ωB97M-V/C-PCM//B3LYP-D4 predicts that the aqueous cleavage of the Si-O bond of Si(OH)-O at a corner of the cage Si4O6, whose other corners bear H (a cluster model of SiO2) by HF2⁻ (3 further explicit waters, etchant at 1 mol/L, associative path) (remark: this method missed its lab check) has a relative Gibbs energy of the pre-reactive complex (25 °C, separated reactants as zero) of 14.8 kJ/mol, a G_rel of the 1st TS (forming Si–F bond, 25 °C, zero at separated reactants) of 34.0 kJ/mol, a free energy ΔG of the reaction intermediate referenced to infinitely separated reactants (adduct, 25 °C) of 12.9 kJ/mol, a ΔG‡(TS2) with respect to the separated reactants for Si–O bond scission at 25 °C of 24.4 kJ/mol and a G(product complex) − G(separated reactants) at 25 °C of -55.6 kJ/mol.
PBE0-D3(BJ)/SMD//B3LYP-D4 predicts that the aqueous oxidation of the Si-Si bond of SiH(OH)-SiH2 in the ring SiH(OH)(SiH2)4 (a cluster model of amorphous silicon) by peracetic acid (3 further explicit waters, etchant at 1 mol/L, multistep oxidation) (remark: this method missed its lab check) has a relative Gibbs energy of the pre-reactive complex (25 °C, separated reactants as zero) of 18.1 kJ/mol, a G_rel of the 1st TS (forming Si–O bond, 25 °C, zero at separated reactants) of 75.9 kJ/mol, a free energy ΔG of the reaction intermediate referenced to infinitely separated reactants (adduct, 25 °C) of 61.6 kJ/mol, a ΔG(isolated reactants → TS2) at 25 °C (Si-O forms while Si-Si and O-O break in TS2) of 69.1 kJ/mol and a G(product complex) − G(separated reactants) at 25 °C of -489.3 kJ/mol.